Simulation summary

Cl substituting for Si at the coincidence interface of Si-terminated NiSi2(111) with Ti-terminated TiN(111), one solute atom per 0.88 nm², matched at 7:12 surface cells, rotated by 10.9°, TiN strained by -2.8% and -2.8% by r²SCAN (remark: not checked against measurements; an idealized interface, with no sites tried inside the TiN; the conductor would break within itself first) => E_seg^FS, substitutional solute from bulk NiSi2 to the NiSi2 fracture surface (negative = bound) -3.06 eV